First-principles data

At the r²SCAN level, a Zn atom (bonded to 4 O at 1.90 to 2.17 Å) in low-density non-crystalline InGaZnO4 (mass density 4.75 g/cm³) (melt-quench model no. 8, without defects) (remark: such values missed their lab check; a learned potential made the glass) shows a ⁶⁷Zn quadrupole coupling constant (C_Q) of 34.3 MHz and an EFG asymmetry parameter η of 0.79.